Calculated properties

* slab model of the orthorhombic Pca21 HfO2 (001) surface (free-standing, 8 cation layers), polar along c, 1×2 lateral cell, O²⁻ excess on the positive face and equal deficit on the negative face, each 1 per 52 Å²: r2SCAN+rVV10 (remark: not checked against measurements) σ_surf along the 5.01 Å cell vector (tension-positive convention) 0.74 N/m, surface stress ⊥ 5.01 Å cell edge (+ tensile, − compressive) 0.80 N/m, absolute shear surface stress along the 5.01 Å lattice vector 0.19 N/m